Simulation summary

* wurtzite GaN (P63mc), Al on Ga's site next to Ca on Ga's site, charge 0, spin 1/2, about C1 symmetry, nucleus: Ga with 4 N at 1.93 to 1.95 Å, 3.38 Å from the atom with the most spin: HSE06 quadrupole coupling eQVzz/h of ⁶⁹Ga -3.89 MHz, field-gradient asymmetry η 0.32, net spin on the atom (in its Voronoi cell) -0.002 electrons, net s spin on the atom (in its PAW sphere) -0.001 electrons, net p spin on the atom (in its PAW sphere) -0.001 electrons
* β-gallium oxide (No. 12), Cd substituting for Ga, charge +1, spin 1, on the Ga site with 6 O at a mean 2.00 Å, about Cs symmetry, nucleus: Ga with 6 O at 1.93 to 2.04 Å, 2.01 Å from the atom with the most spin, mean of 2 alike: r2SCAN on HSE06 geometries quadrupole coupling eQVzz/h of ⁶⁹Ga 7.92 MHz, net spin on the atom (in its Voronoi cell) -0.004 electrons
* theta-Al2O3 (C2/m), F on O's site next to Ga on Al's site, charge 0, spin 1/2, on the Al site with 4 O at a mean 1.77 Å and the O site with 3 Al at a mean 1.83 Å, about Cs symmetry, nucleus: Ga with 3 O at 1.87 to 1.89 Å, part of the defect and with the most spin: PBEsol on HSE06 geometries (remark: this charge is never the stable one) quadrupole coupling eQVzz/h of ⁶⁹Ga 19.5 MHz, net spin on the atom (in its Voronoi cell) 0.397 electrons